First-principles data

r²SCAN+U predicts that Bi3Mn4O6(O2)4 (No. 1) has a volumetric mass density of 6.28 g/cc. r2SCAN meta-GGA predicts that Sn5Si (No. 193) has a volumetric mass density of 5.33 g/cc, an E_hull (compound itself excluded from the hull) of 55 meV atom⁻¹, an E_coh of 3.44 eV/atom and a density of states at the Fermi energy of 0.01 per eV per atom. r2SCAN meta-GGA predicts that KBa3CrTiRu2O12 (Cmme) has a volumetric mass density of 6.32 g/cc, an E_hull (compound itself excluded from the hull) of 51 meV atom⁻¹ and an E_coh of 5.48 eV/atom. r2SCAN meta-GGA predicts that Mn2Ir (No. 63) has a volumetric mass density of 12.10 g/cc, an E_coh of 4.94 eV/atom and a density of states at the Fermi energy of 0.447 per eV per atom. r2SCAN meta-GGA gives α-CaAlF5 a volumetric mass density of 2.94 g/cc, an E_hull (compound itself excluded from the hull) of 5 meV atom⁻¹ and an E_coh of 5.46 eV/atom. r²SCAN+rVV10 gives GeTaWS7 (No. 10) a volumetric mass density of 5.30 g/cc, an E_hull (compound itself excluded from the hull) of 69 meV atom⁻¹, an E_coh of 4.94 eV/atom and a density of states at the Fermi energy of 0.09 per eV per atom. r²SCAN+rVV10 predicts that CuP (No. 14) (non-spin-polarized) has a volumetric mass density of 5.51 g/cc, an E_coh of 3.86 eV/atom and a density of states at the Fermi energy of 0.063 per eV per atom. r²SCAN+rVV10 predicts that BiSeO2 (No. 8) has a volumetric mass density of 7.76 g/cc, an E_hull (compound itself excluded from the hull) of 73 meV atom⁻¹ and an E_coh of 3.73 eV/atom. r²SCAN+rVV10 gives TiTe (No. 194) a volumetric mass density of 6.42 g/cc, an E_hull (compound itself excluded from the hull) of 51 meV atom⁻¹, an E_coh of 4.49 eV/atom and a density of states at the Fermi energy of 0.41 per eV per atom. r²SCAN+rVV10 gives RhSiSb (No. 12) a volumetric mass density of 7.24 g/cc, an E_hull (compound itself excluded from the hull) of 100 meV atom⁻¹, an E_coh of 4.96 eV/atom and a density of states at the Fermi energy of 0.34 per eV per atom. r2SCAN meta-GGA gives Sc5CS4 (No. 12) a volumetric mass density of 3.61 g/cc, an E_hull (compound itself excluded from the hull) of 0 meV atom⁻¹, an E_coh of 5.87 eV/atom and a density of states at the Fermi energy of 0.35 per eV per atom. r²SCAN+rVV10 gives SiTe2Se2 (No. 144) a volumetric mass density of 4.26 g/cc, an E_hull (compound itself excluded from the hull) of 71 meV atom⁻¹ and an E_coh of 3.28 eV/atom. r2SCAN meta-GGA predicts that Sr2O(O3) (P42) has a volumetric mass density of 3.10 g/cc and an E_coh of 4.24 eV/atom. Experimentally, Sr2O(O3) (I4/mmm) has a density of 4.78 g/cm³. r²SCAN+U gives Cu2ZnNiO5 (No. 10) a volumetric mass density of 6.20 g/cc, an E_hull (compound itself excluded from the hull) of 47 meV atom⁻¹ and a density of states at the Fermi energy of 0.13 per eV per atom. r2SCAN meta-GGA predicts that CaCoCrWSe6 (P1) has a volumetric mass density of 6.11 g/cc, an E_hull (compound itself excluded from the hull) of 91 meV atom⁻¹, an E_coh of 4.20 eV/atom and a density of states at the Fermi energy of 0.15 per eV per atom. r²SCAN+U gives ZnPdV2O6 (No. 1) a volumetric mass density of 5.71 g/cc and an E_hull (compound itself excluded from the hull) of 134 meV atom⁻¹. r2SCAN meta-GGA gives InWO3 (No. 107) a volumetric mass density of 5.62 g/cc, an E_hull (compound itself excluded from the hull) of 203 meV atom⁻¹, an E_coh of 5.46 eV/atom and a density of states at the Fermi energy of 0.21 per eV per atom. r2SCAN meta-GGA gives Zn3Be2O5 (No. 47) a volumetric mass density of 5.07 g/cc, an E_hull (compound itself excluded from the hull) of 206 meV atom⁻¹ and an E_coh of 4.59 eV/atom. r²SCAN+rVV10 predicts that Hf4S5 (No. 31) (non-spin-polarized) has a volumetric mass density of 8.77 g/cc, an E_coh of 6.42 eV/atom and a density of states at the Fermi energy of 0.247 per eV per atom. r2SCAN meta-GGA gives Sc5C3As (No. 58) (non-spin-polarized) a volumetric mass density of 4.01 g/cc, an E_coh of 5.91 eV/atom and a density of states at the Fermi energy of 0.558 per eV per atom. r²SCAN+rVV10 gives WSe4 (C2/m) (no spin) a volumetric mass density of 6.81 g/cc and an E_coh of 4.12 eV/atom. r2SCAN meta-GGA gives Y2MnNi2 (No. 64) a volumetric mass density of 6.15 g/cc, an E_hull (compound itself excluded from the hull) of 14 meV atom⁻¹, an E_coh of 4.45 eV/atom and a density of states at the Fermi energy of 0.69 per eV per atom. r2SCAN meta-GGA predicts that SrPtAs2O5 (P21/c) has a volumetric mass density of 5.97 g/cc, an E_hull (compound itself excluded from the hull) of 77 meV atom⁻¹ and an E_coh of 4.73 eV/atom. r²SCAN+rVV10 gives Bi2PN (No. 5) a volumetric mass density of 7.43 g/cc, an E_hull (compound itself excluded from the hull) of 88 meV atom⁻¹, an E_coh of 3.46 eV/atom and a density of states at the Fermi energy of 0.11 per eV per atom. r²SCAN+rVV10 gives Ta2Te5 (No. 12) a volumetric mass density of 8.70 g/cc, an E_hull (compound itself excluded from the hull) of 52 meV atom⁻¹, an E_coh of 4.50 eV/atom and a density of states at the Fermi energy of 0.53 per eV per atom. r2SCAN meta-GGA predicts that SrZrO3 (No. 148) has a volumetric mass density of 5.03 g/cc, an E_hull (compound itself excluded from the hull) of 69 meV atom⁻¹ and an E_coh of 6.72 eV/atom. In experiments on SrZrO3 (Pnma), the density is 5.48 g/cm³. r2SCAN meta-GGA predicts that In3O4 (No. 15) has a volumetric mass density of 7.04 g/cc, an E_hull (compound itself excluded from the hull) of 46 meV atom⁻¹ and an E_coh of 4.37 eV/atom. r²SCAN+U+rVV10 gives CoSnO4 (No. 10) a volumetric mass density of 6.39 g/cc and an E_hull (compound itself excluded from the hull) of 106 meV atom⁻¹. r2SCAN meta-GGA predicts that Ba2SrAl2N4 (No. 14) has a volumetric mass density of 5.13 g/cc, an E_hull (compound itself excluded from the hull) of 1 meV atom⁻¹ and an E_coh of 4.73 eV/atom. r²SCAN+rVV10 gives Pt3CTe (P2/m) a volumetric mass density of 13.44 g/cc, an E_hull (compound itself excluded from the hull) of 77 meV atom⁻¹, an E_coh of 5.79 eV/atom and a density of states at the Fermi energy of 0.75 per eV per atom. r²SCAN+rVV10 predicts that LiY2TaS6 (No. 62) (non-spin-polarized) has a volumetric mass density of 4.33 g/cc and an E_coh of 5.50 eV/atom. r²SCAN+U predicts that NiIn3O6 (No. 2) has a volumetric mass density of 6.94 g/cc, an E_hull (compound itself excluded from the hull) of 47 meV atom⁻¹ and a density of states at the Fermi energy of 0.05 per eV per atom.